Computed values

When Cs2RbFeF6 (I4/m) is calculated with PET-OMat-S (machine-learned potential), the stiffness matrix element C44 is 7.94 GPa, the Poisson's ratio (Voigt–Reuss–Hill average) is 0.327, the longitudinal sound speed in the polycrystalline material is 3.337 km/s, the shear sound speed (polycrystalline) is 1.692 km/s and the θD^el is 205.8 K. We ran optB88-vdW on SnClI (Pnma, no. 62) and found that its calculated energy gap is 2.26 eV.